First-principles data

formula; symmetry; method; result
orthorhombic SnSrBa; Pnma; r2SCAN; "mean Bader charge (Ba) 1.07 e; mean Bader charge (Sr) 1.28 e; mean Bader charge (Sn) -2.35 e"
monoclinic CH₄LaNaO₇P₂; P2₁/c; r2SCAN+rVV10; "mean Bader charge (Na) 0.90 e; mean Bader charge (La) 2.31 e; mean Bader charge (H) 0.35 e; mean Bader charge (C) -1.38 e; mean Bader charge (P) 3.68 e; mean Bader charge (O) -1.51 e"